{"formula": "monoclinic MoTe₆W₂", "sg": "Cm", "xc": "hybrid DFT (HSE06)", "calculated least direct gap [eV]": 1.39}
{"formula": "orthorhombic Fe₂LuSi₂", "sg": "Pbcm", "xc": "DFT (r2SCAN)", "bulk modulus [GPa]": 134}
{"formula": "cubic chromium ditelluride", "sg": "Fd3̄m", "xc": "DFT (PBE)", "formation energy [eV per atom]": -0.16}
{"formula": "MoReC", "sg": "P63mc", "xc": "DFT (r2SCAN)", "volume [Å³ per atom]": 11.9}
{"formula": "tetragonal AcNbO₄", "sg": "I4₁/amd", "xc": "hybrid DFT (HSE06)", "formation energy [eV per atom]": -3.22}
{"formula": "hexagonal Ag₃Bi₂NaO₆", "sg": "P6₃22", "xc": "DFT (r2SCAN)", "electronic permittivity by r2SCAN": 6.19}
{"formula": "orthorhombic CsN₃OP₂", "sg": "Imma", "xc": "r2SCAN+rVV10", "net magnetic moment [μB per atom]": 0.00}
{"formula": "orthorhombic AcNO₂Si", "sg": "Cmc2₁", "xc": "DFT (r2SCAN)", "calculated least direct gap [eV]": 3.24}
{"formula": "orthorhombic NiPtSi", "sg": "Pnma", "xc": "DFT (r2SCAN)", "net magnetic moment [μB per atom]": 0.00}
{"formula": "monoclinic Hf₂KS₄", "sg": "P2/m", "case": "spin polarisation off", "xc": "DFT (PBE)", "density [g/cm³]": 4.82, "cohesive energy [eV/atom]": 5.30, "states at Fermi level [per eV per atom]": 0.32}
{"formula": "monoclinic potassium pyrovanadate", "sg": "C2/m", "xc": "DFT (r2SCAN)", "volume [Å³ per atom]": 17.4}
{"formula": "tetragonal AlKS₄Si", "sg": "I4̄", "xc": "hybrid DFT (HSE06)", "calculated least direct gap [eV]": 5.12, "density [g/cm³]": 2.00, "energy above competing phases [meV/atom]": 60}
{"formula": "rhombohedral CrFe₃O₆", "sg": "R3", "xc": "PBE+U", "largest atomic moment [μB]": 3.83, "magnetisation [T]": 0.00, "lead of parallel spins over the best other order [meV per magnetic atom]": -194}
{"formula": "monoclinic LiMgO₂Rb", "sg": "C2/m", "xc": "DD-r2SCANH with spin-orbit coupling", "excess of the least direct gap over the band gap by DD-r2SCANH [eV]": 0.05}
{"formula": "Sc2NiPtP2", "sg": "P21/m", "xc": "DFT (r2SCAN)", "net magnetic moment [μB per atom]": 0.00}
{"formula": "orthorhombic PtTa", "sg": "Cmcm", "xc": "DFT (PBE)", "net magnetic moment [μB per atom]": 0.00}